Computed values

Q: What does r2SCAN+rVV10 give for TeSe2 (R-3m)?
A: The 5s-projected electron count per Te site in the occupied bands is 2.0, the Te 5s-band center vs. VBM (occupied states) is -11.48 eV, the 5p-projected electron count per Te site in the occupied bands is 3.2, the 4p-projected electron count per Se site in the occupied bands is 4.4 and the Se 4p-band center vs. VBM (occupied states) is -2.56 eV.

Task: estimate the r2SCAN result for Mn3Pd5Sn2 (R-3m).
Answer: 5p-projected electron count per Sn site in the occupied bands 3.1 and occupied Sn 5p band center relative to the Fermi level -3.84 eV

Task: estimate the r2SCAN+rVV10 result for C₈H₄ClNO₂ (#33).
Answer: 2p-projected electron count per N site in the occupied bands 3.6, N 2p-band center vs. VBM (occupied states) -5.78 eV, 3p-projected electron count per Cl site in the occupied bands 5.1 and Cl 3p-band center vs. VBM (occupied states) -3.22 eV

Q: What does r2SCAN give for Y₂MgHf (#123)?
A: The 4d-projected electron count per Y site in the occupied bands is 2.3, the occupied Y 4d band center relative to the Fermi level is -1.21 eV, the 5d-projected electron count per Hf site in the occupied bands is 2.9 and the occupied Hf 5d band center relative to the Fermi level is -1.02 eV.

Task: estimate the r2SCAN+U result for Mn₃Sb(PO₄)₆ (#146).
Answer: 3p-projected electron count per P site in the occupied bands 1.0, occupied P 3p band center relative to the Fermi level -5.17 eV, 2p-projected electron count per O site in the occupied bands 5.0 and occupied O 2p band center relative to the Fermi level -2.93 eV

Task: estimate the r2SCAN result for CaCu4Al (Cmmm).
Answer: 3d-projected electron count per Cu site in the occupied bands 9.8, occupied Cu 3d band center relative to the Fermi level -3.22 eV, 3p-projected electron count per Al site in the occupied bands 3.0 and occupied Al 3p band center relative to the Fermi level -3.08 eV

Task: estimate the r2SCAN+rVV10 result for AgF2 (Pbcn).
Answer: 4d-projected electron count per Ag site in the occupied bands 9.3, Ag 4d-band center vs. VBM (occupied states) -2.38 eV, 2p-projected electron count per F site in the occupied bands 5.6 and F 2p-band center vs. VBM (occupied states) -3.29 eV

Q: What does r2SCAN give for YMgIr (#189)?
A: The 4d-projected electron count per Y site in the occupied bands is 2.1, the occupied Y 4d band center relative to the Fermi level is -2.62 eV, the 5d-projected electron count per Ir site in the occupied bands is 8.5 and the occupied Ir 5d band center relative to the Fermi level is -2.43 eV.

Task: estimate the r2SCAN result for C14 ZrFe₂ (#194).
Answer: 4d-projected electron count per Zr site in the occupied bands 3.2, occupied Zr 4d band center relative to the Fermi level -2.28 eV, 3d-projected electron count per Fe site in the occupied bands 6.7 and occupied Fe 3d band center relative to the Fermi level -2.57 eV

Task: estimate the r2SCAN result for Sc₂Ti₂Ge₂N (#139).
Answer: 4p-projected electron count per Ge site in the occupied bands 3.3, occupied Ge 4p band center relative to the Fermi level -2.72 eV, 2p-projected electron count per N site in the occupied bands 4.1 and occupied N 2p band center relative to the Fermi level -5.34 eV

Task: estimate the r2SCAN result for Zr₄SiSb₇ (#6).
Answer: 5p-projected electron count per Sb site in the occupied bands 3.4 and occupied Sb 5p band center relative to the Fermi level -3.22 eV

Task: estimate the r2SCAN result for KAgHfSeS₂ (#11).
Answer: 3p-projected electron count per K site in the occupied bands 6.0, K 3p-band center vs. VBM (occupied states) -14.33 eV, 4d-projected electron count per Ag site in the occupied bands 9.8, Ag 4d-band center vs. VBM (occupied states) -4.50 eV, 5d-projected electron count per Hf site in the occupied bands 2.6 and 4p-projected electron count per Se site in the occupied bands 4.8

Q: What does r2SCAN+U+rVV10 give for Cs2HgMoCl6 (R-3m)?
A: The 5p-projected electron count per Cs site in the occupied bands is 6.0, the Cs 5p-band center vs. VBM (occupied states) is -8.57 eV, the 5d-projected electron count per Hg site in the occupied bands is 10, the Hg 5d-band center vs. VBM (occupied states) is -6.64 eV, the 4d-projected electron count per Mo site in the occupied bands is 4.5 and the Mo 4d-band center vs. VBM (occupied states) is -4.10 eV.

Task: estimate the r2SCAN+rVV10 result for C₁₃H₃₂Br₂N₂O₂ (#1).
Answer: 2p-projected electron count per N site in the occupied bands 2.6, N 2p-band center vs. VBM (occupied states) -6.08 eV, 4p-projected electron count per Br site in the occupied bands 5.7 and Br 4p-band center vs. VBM (occupied states) -0.20 eV

Task: estimate the r2SCAN result for Sr₂Pd₃CuSi₂ (#156).
Answer: 4d-projected electron count per Pd site in the occupied bands 9.4, occupied Pd 4d band center relative to the Fermi level -3.52 eV, 3d-projected electron count per Cu site in the occupied bands 9.8, occupied Cu 3d band center relative to the Fermi level -3.23 eV, 3p-projected electron count per Si site in the occupied bands 3.3 and occupied Si 3p band center relative to the Fermi level -3.15 eV

Task: estimate the r2SCAN result for SrMg₁₀Pd₂ (#69).
Answer: 4d-projected electron count per Pd site in the occupied bands 9.7 and occupied Pd 4d band center relative to the Fermi level -3.12 eV

Task: estimate the r2SCAN result for EuPaP₂ (#166).
Answer: 3p-projected electron count per P site in the occupied bands 3.5 and occupied P 3p band center relative to the Fermi level -2.81 eV

Task: estimate the r2SCAN result for Mg5AuZn4 (P4/mmm).
Answer: 5d-projected electron count per Au site in the occupied bands 9.8, occupied Au 5d band center relative to the Fermi level -5.30 eV, 3d-projected electron count per Zn site in the occupied bands 10 and occupied Zn 3d band center relative to the Fermi level -7.70 eV

Q: What does r2SCAN+rVV10 give for C₇H₈N₂O₃ (#62)?
A: The 2p-projected electron count per N site in the occupied bands is 2.9 and the N 2p-band center vs. VBM (occupied states) is -7.10 eV.

Q: What does r2SCAN give for Sc₂ZnGa₃ (#156)?
A: The 3d-projected electron count per Sc site in the occupied bands is 2.0, the occupied Sc 3d band center relative to the Fermi level is -2.12 eV, the 3d-projected electron count per Zn site in the occupied bands is 9.9, the occupied Zn 3d band center relative to the Fermi level is -7.87 eV, the 4s-projected electron count per Ga site in the occupied bands is 1.1 and the occupied Ga 4s band center relative to the Fermi level is -7.39 eV.

Task: estimate the r2SCAN+rVV10 result for Rb₃Np₂PuSe₆ (#12).
Answer: 4p-projected electron count per Rb site in the occupied bands 6.0, Rb 4p-band center vs. VBM (occupied states) -11.63 eV, 6d-projected electron count per Np site in the occupied bands 1.9, 5f-projected electron count per Np site in the occupied bands 4.2, Np 5f-band center vs. VBM (occupied states) -0.53 eV and 6d-projected electron count per Pu site in the occupied bands 2.0

Q: What does r2SCAN give for LaScPt₂Sn₂ (#164)?
A: The 5d-projected electron count per Pt site in the occupied bands is 9.0, the occupied Pt 5d band center relative to the Fermi level is -3.49 eV, the 5s-projected electron count per Sn site in the occupied bands is 1.4, the occupied Sn 5s band center relative to the Fermi level is -7.99 eV, the 5p-projected electron count per Sn site in the occupied bands is 3.0 and the occupied Sn 5p band center relative to the Fermi level is -2.99 eV.

Q: What does r2SCAN+U give for Li₂MnCl₆ (#14)?
A: The 3d-projected electron count per Mn site in the occupied bands is 5.0, the Mn 3d-band center vs. VBM (occupied states) is -3.84 eV, the 3p-projected electron count per Cl site in the occupied bands is 5.5 and the Cl 3p-band center vs. VBM (occupied states) is -1.64 eV.

Task: estimate the r2SCAN result for La₂PdAu (#38).
Answer: 5d-projected electron count per La site in the occupied bands 2.1, occupied La 5d band center relative to the Fermi level -2.11 eV, 4f-projected electron count per La site in the occupied bands 0.2, occupied La 4f band center relative to the Fermi level -2.17 eV, 4d-projected electron count per Pd site in the occupied bands 9.2 and occupied Pd 4d band center relative to the Fermi level -3.17 eV

Task: estimate the r2SCAN result for Ti₃Co₄As₄ (#6).
Answer: 3d-projected electron count per Ti site in the occupied bands 3.0, occupied Ti 3d band center relative to the Fermi level -2.25 eV, 3d-projected electron count per Co site in the occupied bands 7.9, occupied Co 3d band center relative to the Fermi level -2.06 eV, 4s-projected electron count per As site in the occupied bands 1.6 and occupied As 4s band center relative to the Fermi level -12.26 eV

Q: What does r2SCAN give for Fe₄Ru₈GaSi₃ (#166)?
A: The 3d-projected electron count per Fe site in the occupied bands is 6.4, the occupied Fe 3d band center relative to the Fermi level is -3.64 eV, the 4d-projected electron count per Ru site in the occupied bands is 7.5, the occupied Ru 4d band center relative to the Fermi level is -2.76 eV, the 4s-projected electron count per Ga site in the occupied bands is 1.1 and the occupied Ga 4s band center relative to the Fermi level is -7.51 eV.

Task: estimate the r2SCAN result for Hf₇S₁₂ (#2).
Answer: 5d-projected electron count per Hf site in the occupied bands 2.8, 3p-projected electron count per S site in the occupied bands 4.6 and occupied S 3p band center relative to the Fermi level -4.34 eV

Q: What does r2SCAN give for Zr₂W₄Zn₃C₃ (#15)?
A: The 2p-projected electron count per C site in the occupied bands is 3.2 and the occupied C 2p band center relative to the Fermi level is -5.53 eV.

Task: estimate the r2SCAN+rVV10 result for K₂SrCeSe₄ (#10).
Answer: 3p-projected electron count per K site in the occupied bands 6.0, K 3p-band center vs. VBM (occupied states) -12.96 eV, 5d-projected electron count per Ce site in the occupied bands 2.1, 4f-projected electron count per Ce site in the occupied bands 1.0, Ce 4f-band center vs. VBM (occupied states) -0.66 eV and 4p-projected electron count per Se site in the occupied bands 4.9

Task: estimate the r2SCAN+rVV10 result for TiSbS₄ (#12).
Answer: 3d-projected electron count per Ti site in the occupied bands 2.6, occupied Ti 3d band center relative to the Fermi level -2.99 eV, 5s-projected electron count per Sb site in the occupied bands 1.6, occupied Sb 5s band center relative to the Fermi level -9.70 eV, 5p-projected electron count per Sb site in the occupied bands 2.4 and 3p-projected electron count per S site in the occupied bands 4.6

Task: estimate the r2SCAN result for Pt5TlP (P4/mmm).
Answer: 5d-projected electron count per Pt site in the occupied bands 8.9, occupied Pt 5d band center relative to the Fermi level -3.46 eV, 6s-projected electron count per Tl site in the occupied bands 1.3, occupied Tl 6s band center relative to the Fermi level -7.65 eV, 6p-projected electron count per Tl site in the occupied bands 2.1 and occupied Tl 6p band center relative to the Fermi level -4.64 eV

Task: estimate the r2SCAN result for CaMg₃Rh (#11).
Answer: 4d-projected electron count per Rh site in the occupied bands 9.1 and occupied Rh 4d band center relative to the Fermi level -1.94 eV